Q: What does DFT (LDA) give for a (100)-oriented surface of TiRh2 (No. 62) (film thickness 10.5 Å)?
A: The density of states within about 0.2 eV of the Fermi level is 0.797 states/eV per atom.

Q: What does DFT-r2SCAN give for the V_Ti⁰ defect in TiNb5C3 (No. 146) (36 atoms/cell)?
A: The mean outward shift of the defect site's first shell of neighbours is 0.075 Å and the largest shift of a host atom is 0.076 Å.

Task: estimate the DFT-r2SCAN result for a (100)-oriented surface of TaNb4Ge3 (No. 140) (film thickness 10.1 Å).
Answer: work function 4.3 eV

Q: What does PET-OMat-S (machine-learned potential) give for the Zr_Hf defect in MgHfBi (No. 139) (1/10 substitution)?
A: The substitution energy is -0.3 eV.

Task: estimate the r2SCAN+D3(BJ)+SOC result for the Au_Ag defect in MgY2Ag (No. 225) (1/8 substitution) (remark: doubtful: it includes the strain energy of another functional's geometry).
Answer: substitution energy -1.3 eV

Q: What does DFT (LDA) give for an ultrathin sheet of Hf2Pt2S3Se5 (remark: doubtful)?
A: The ionization potential is 5.7 eV.

Task: estimate the DFT-PBEsol result for the V_Cl⁰ defect in Rb2OsF2Cl4 (No. 12) (36 atoms/cell).
Answer: net spin moment of the cell 7 μB and largest spin moment on one atom 1.005 μB

Q: What does DFT-r2SCAN give for the H_i⁰ defect in Sr4HfO6 (No. 167) (44 atoms/cell)?
A: The largest shift of a host atom is 0.295 Å.

Q: What does rev-vdW-DF2 give for an ultrathin sheet of chromium silicon tritelluride (No. 148) (2-layer)?
A: The electron affinity is 4.7 eV.

Q: What does DFT (LDA) give for CaMgRu2O6 (No. 149) (remark: not the ground state)?
A: The density of states within about 0.4 eV of the Fermi level is 0.561 states/eV per atom and the largest spin moment on one atom is 0.000 μB.

Q: What does DFT-HSE06 give for the V_S⁰ defect (next to 4 Zn) in CdZn2S2Se (No. 186) (48 atoms/cell)?
A: The mean outward shift of the defect site's first shell of neighbours is -0.065 Å and the largest shift of a host atom is 0.654 Å.

Q: What does DFT (LDA) give for the (010) surface of CaZrO3 (Cmcm) (10.3 Å film) (remark: doubtful: it includes the strain energy of another functional's geometry)?
A: The surface energy is 1.6 J/m².